Calculations on Ca₅AgO₆(111) [No. 12] (outermost layer Ca₂O₂, subsurface CaAgO₂, from the bulk band edges) with DFT (r2SCAN) yield a CBM depth below vacuum of 3.04 eV.

With r2SCAN with HSE06 band edges, we obtain for F_O in Ca₄Nb₂O₉ [No. 14] (4e site at (0.17, 0.17, 0.55), most favorable growth conditions for the defect) (remark: further charges may be stable) a defect formation energy at the valence band maximum (q = +1) of -3.33 eV and a defect formation energy at the valence band maximum (q = 0) of 0.94 eV.

Calculations on In_Cd in wurtz-stannite Li₂CdSnS₄ (at the chemical potential limit most favorable to the defect) with r2SCAN with HSE06 band edges (remark: further charges may be stable) yield a defect formation energy at the valence band maximum (q = +1) of -1.71 eV and a defect formation energy at the valence band maximum (q = -1) of 4.13 eV.

Calculations on V_Zr in Pb₃ZrTi₂O₉ [No. 8] (at the chemical potential limit most favorable to the defect) with r2SCAN with HSE06 band edges (remark: further charges may be stable) yield a defect formation energy with E_F halfway between the VBM and CBM of -0.06 eV.

Calculations on the (011) surface of α-Cu3V2O8 [P-1] (ending in Cu over O) with DFT (r2SCAN) yield an energy of the lowest unoccupied surface state below the CBM of 0.60 eV and an average surface stress (f_xx + f_yy)/2 (positive in tension) of -1.3 N/m.

Calculations on Y₂Ni₂Sn(001) [No. 71] (outermost layer Y, subsurface Ni₂Sn) with DFT (r2SCAN) yield a shift of the outer Y atoms toward the vacuum, relative to the slab midplane of -0.18 Å.

Calculations on 2H-CuInO₂(101̄1) [No. 194] (outermost layer a half layer of In, subsurface O) with DFT (r2SCAN) yield a shift of the outer In atoms toward the vacuum, relative to the slab midplane of -0.20 Å.

Calculations on C₁₄H₁₂CdN₈S₂(010) [No. 2] (outermost layer H, subsurface H and C, from the bulk band edges) with hybrid DFT (HSE06) yield a CBM depth below vacuum of 3.38 eV.

Calculations on Moᵢ in α-Al₂O₃ with r2SCAN with HSE06 band edges yield a number of unpaired spins in charge state -2 of 0.00.

With r2SCAN with HSE06 band edges, we obtain for Ba_Rb in RbBiCr₄O₁₄ [No. 14] (chemical potentials set by the host's decomposition products) (remark: further charges may be stable) a defect formation energy at the valence band maximum (q = +1) of -1.63 eV and a defect formation energy at the valence band maximum (q = 0) of 0.88 eV.

With DFT (r2SCAN), we obtain for a neutral P vacancy in CaZr4(PO4)6 [R-3] (P-rich) an unrelaxed formation energy E_f of 17.68 eV and a Δμ_tot of 1 μB.

With DFT (r2SCAN), we obtain for Ag and Ni on each other's sites in Ba2Ag2NiO2Se2 [I4/mmm] (charge: 0) a formation energy of a close antisite pair of 0.94 eV.

With DFT (r2SCAN), we obtain for Pd₅SbAs(001) [No. 123] (outermost layer a half layer of As, subsurface 2 Pd) a surface energy per unit area of 0.97 J/m^2.

Calculations on Ba₂MgSi₂O₇(001) [No. 15] (outermost layer O, subsurface Ba and SiO, from the bulk band edges) with DFT (r2SCAN) yield an ionization potential of 6.33 eV.

Calculations on C_O in CaAu₂O₄ [No. 88] with hybrid DFT (HSE06) (remark: further charges may be stable) yield a trap level E_t − E_v (1+/0) of 1.06 eV, a trap depth E_c − E_t (1+/0) of 2.29 eV, a trap level E_t − E_v (0/1−) of 2.54 eV, a trap depth E_c − E_t (0/1−) of 0.81 eV, a trap level E_t − E_v (1−/2−) of 3.08 eV and a trap depth E_c − E_t (1−/2−) of 0.27 eV.

With DFT (r2SCAN), we obtain for HfNb₂C₂(001) [No. 71] (outermost layer C, subsurface Nb) a work function Φ of 3.77 eV.

Calculations on Ba₃Lu₂O₆(103) [No. 139] (outermost layer Ba, subsurface 2 O) with DFT (r2SCAN) yield a surface energy per unit area of 0.90 J/m^2.

Calculations on interstitial H in Mg2Te2O7 [Cm] (in equilibrium with the phases into which the crystal would decompose) with r2SCAN with HSE06 band edges yield a defect formation energy at the valence band maximum (q = +1) of -1.30 eV and a defect formation energy at the valence band maximum (q = -1) of 4.87 eV.

Calculations on AgCd₂GaSe₄(001) [No. 121] (outermost layer a half layer of Cd, subsurface 2 Se) with r2SCAN+rVV10 yield a surface energy per unit area of 0.55 J/m^2.

With DD-RSH-CAM, we obtain for V_La in LaBiCu₂O₂Se₂ [No. 99] a trap level E_t − E_v (0/1−) of 0.01 eV, a trap depth E_c − E_t (0/1−) of 1.29 eV, a trap level E_t − E_v (1−/2−) of 0.04 eV, a trap depth E_c − E_t (1−/2−) of 1.26 eV, a trap level E_t − E_v (2−/3−) of 0.09 eV and a trap depth E_c − E_t (2−/3−) of 1.21 eV.

With hybrid DFT (HSE06), we obtain for CuIrSiS₄(101) [No. 74] (outermost layer Cu, subsurface 3 S, from the bulk band edges) a CBM depth below vacuum of 4.51 eV.

Calculations on the (001) surface of HfSe2S [P21/m] (ending in 2 Se over Hf) with r2SCAN+rVV10 yield a cleavage energy per unit area of 22.6 meV/Å^2 and an average surface stress (f_xx + f_yy)/2 (positive in tension) of 0.1 N/m.

With r2SCAN with HSE06 band edges, we obtain for La on Ca's site in CaAl4S7 [Pmn21] (in the growth that favours it most) (remark: further charges may be stable) a defect formation energy with E_F halfway between the VBM and CBM of -0.23 eV.

Calculations on Ag(NH₃)Br(100) [No. 11] (outermost layer Br, subsurface 2 H, from the bulk band edges) with hybrid DFT (HSE06) yield an ionization potential of 7.58 eV.